First-principles data

We ran BEEF-vdW on substitutional calcium on the strontium site in Ga4Ir2RuSr (R-3m) (1-in-4 replacement) and found that its density of states within about 0.4 eV of the Fermi level is 0.395 states/eV per atom.
We ran HSE06 on substitutional gold on the silver site in Ag3Te (Pm-3m) (1-in-24 replacement) and found that its density of states within about 0.4 eV of the Fermi level is 0.190 states/eV per atom.
We ran HSE06+D3(BJ) on neutral antisite tantalum on the molybdenum sublattice (site 2 of 2) in TaMo2VS8 (P3m1) (supercell of 36 atoms) (remark: doubtful) and found that its density of states within about 0.4 eV of the Fermi level is 0.228 states/eV per atom, its spin polarisation near the Fermi level is 4.21 % and its net spin moment of the cell is 3.018 μB.
We ran GAM on the (010) surface of RbLiCd3O4 (Cm) (7.3 Å film) and found that its electron affinity is 3.47 eV.
When the (010) surface plane of Mg2C3 (C2/m) (9.3 Å thick film) is calculated with HSE06, the calculated smallest direct gap is 2.646 eV.
When a neutral Bi vacancy in Sc2BiTe (R-3m) (28-atom cell, from the pure elements) is calculated with r²SCAN, the formation energy is 3.10 eV.
We ran PBEsol on the (110) surface plane of post-perovskite IrCaO3 (12.1 Å thick film) and found that its mean distance to the nearest neighbour is 2.011 Å, its distance between the film's outermost nuclei is 11.36 Å and its shortest distance between two atoms is 1.838 Å.
We ran LDA on the (110) surface plane of Pt3RhRu4 (P4mm) (5.7 Å thick film) and found that its density of states within about 0.2 eV of the Fermi level is 1.317 states/eV per atom.
We ran PBEsol on the (010) surface plane of HgSn5Se6 (C2/m) (18.8 Å thick film) and found that its work function is 4.42 eV.
When the (010) surface plane of Pt5Cr (Cmmm) (5.8 Å thick film) is calculated with r²SCAN, the magnetic moment is 0.53 μB per atom.
When Mo4ZnMg3O16 (C2) is calculated with HSE06, the mean distance from Zn to its 6 nearest neighbours is 2.127 Å and the mean distance from Mg to its 6 nearest neighbours is 2.106 Å.
When W substituting for Mo (14-fold site) in Mo5Cr4 (I4/mmm) (20% W) is calculated with r²SCAN, the lattice constant a is 9.076 Å, the lattice constant c is 3.042 Å, the mean distance from the doped site to its 14 nearest neighbours is 2.815 Å and the change in volume per atom is 0.293 %.